DFT results

Compound & Space group & System & Functional & Remark & Result & lab value \\
\hline
PtCoGeSi & Pm & - & PBEsol & - & ρ$_{calc}$ 10.74 g cm⁻³; nearest-neighbor distance averaged over all atoms 2.328 Å; unit cell dimension a 5.324 Å; length of lattice vector b 3.430 Å; cell length c 6.010 Å; conventional unit cell angle β 90.36 deg & - \\
ordered Zr$_{0.5}$Ti$_{0.5}$S$_2$ & P2/c, No. 13 & - & PBEsol & - & calculated bandgap energy 0.00 eV & - \\
Ba$_2$O$_6$TiZr & P4/mmm, No. 123 & at 16 GPa & PBEsol+D3(BJ) & - & volume 12.3 Å3/atom & - \\
NNb & P6$_3$mc, No. 186 & - & PBEsol & - & DOS near E$_F$ (about ±0.2 eV) 0.292 states/eV per atom; mean Fermi velocity ⟨v$_F$⟩ 3.133 10⁵ m/s & - \\
RhRu$_3$ & P$\bar{6}$m2, No. 187 & - & PBE & - & formation energy from the elements 0.00 eV/atom & - \\
Li$_2$NbO$_6$Ta & R$\bar{3}$, No. 148 & +2.4% isotropic strain within the (0001) plane & LDA & - & strain energy 9.140 meV/atom; average in-plane stress (tensile positive) 5.843 GPa & - \\
CdCoFeO$_4$ & Imma, No. 74 & - & PBE+U & - & net magnetic moment μ 0.00 μ_B/atom & - \\
TaNb5N6 & P-62m & -0.8% biaxial strain in the (0001) plane & PBEsol & - & volume 10.3 Å3/atom & - \\
AsNa$_6$O$_8$P & P23, No. 195 & at 5 GPa & PET-OMat-S (machine-learned potential) & - & volume 12.8 Å3/atom & - \\
ThRh & Cmcm & - & MACE-MPA-0 (machine-learned potential) & - & formation energy from the elements -0.97 eV/atom & formation enthalpy -232.6 kJ/mol, or -1.205 eV/atom (orthorhombic, 298 K) \\
ordered Ge$_{0.5}$Si$_{0.5}$O$_2$ & P$\bar{6}$m2, No. 187 & - & SevenNet-0+D3(BJ) (machine-learned potential) & - & volume 19.0 Å3/atom & - \\
Al$_2$BGa$_3$N$_6$ & Cm, No. 8 & at 4 GPa & PBEsol & - & longest B bond length in the first coordination shell 1.766 Å; relative volume variation -1.828 % & - \\
HfNW & P31m, No. 157 & +0.8% isotropic strain within the (11$\bar{2}$0) plane & SevenNet-0 (machine-learned potential) & - & strain energy 1.711 meV/atom; average in-plane stress (tensile positive) 2.476 GPa & - \\
AsB$_2$O$_8$P & I$\bar{4}$, No. 82 & - & MACE-MPA-0 (machine-learned potential) & - & bulk modulus K 49 GPa & - \\
hcp Mg & - & under biaxial strain of +2% in the (0001) plane, other dimensions fixed & EAM (force field) & - & strain energy 5.614 meV/atom; average in-plane stress (tensile positive) 1.946 GPa & - \\
AlB$_2$N$_3$ & P6$_3$mc, No. 186 & - & HSE06@PBE & - & calculated minimum direct band gap 6.535 eV & - \\
Ti$_5$W$_3$ & Im$\bar{3}$m, No. 229 & - & PET-OMat-S (machine-learned potential) & without LO-TO splitting & highest-frequency Γ mode without LO–TO splitting 233 cm⁻¹ & - \\
Ge$_2$N$_8$Si$_3$Sn & Pm, No. 6 & +2.4% isotropic strain within the (001) plane & PBEsol & - & calculated bandgap energy 2.24 eV & - \\
ordered Ta$_{0.5}$Nb$_{0.5}$S$_2$ & - & 2D slab & PBE & - & DOS near E$_F$ (about ±0.2 eV) 0.756 states/eV per atom & - \\
GaIn$_2$O$_6$Sc & R3, No. 146 & - & PBEsol & - & effective mass of electrons 0.28 mₑ & - \\
CaMg$_4$Y & P$\bar{6}$m2, No. 187 & - & PET-OMat-S (machine-learned potential) & - & volume 26.9 Å3/atom & - \\
Al2AsSb & P-4m2 & +3% biaxial strain in the (001) plane & SevenNet-l3i5 (machine-learned potential) & - & volume 27.9 Å3/atom & - \\
ordered Si$_{0.125}$Ge$_{0.875}$ & P$\bar{4}$3m, No. 215 & - & HSE06 & - & calculated minimum direct band gap 0.721 eV & - \\
ordered Sc$_{0.5}$Al$_{0.5}$N & P4/mmm, No. 123 & at 6 GPa & GW (G0W0 from PBE) & - & calculated minimum direct band gap 1.694 eV & - \\